Calculated properties

- orthorhombic Ag2HgSiS4 (Pmn2_1, orthorhombic), Li_Hg, growth conditions most conducive to defect formation: r²SCAN with HSE06 band edges E_f(q = +1, E_F = E_VBM) 1.18 eV, E_f(q = 0, E_F = E_VBM) 0.67 eV, E_f(q = -1, E_F = E_VBM) 0.74 eV